formula & symmetry & method & reciprocal of the direction-averaged inverse hole effective mass [m₀] \\
\hline
HgZnSSe & No. 8 & r2SCAN & 0.200 \\
CsRbH4As2 & No. 6 & BLYP & 0.646 \\